Computed values

Within r²SCAN+rVV10, a single Ru adatom on Cu(100) with Ir in a quarter of its top layer (remark: not checked against measurements; the adatom is metastable, as it's lower once it enters or rearranges the surface; the added element's arrangement is assumed) is found to have a hopping barrier along the easiest diffusion direction of 1.019 eV and an activation energy for adatom exchange with a surface atom of 0.567 eV.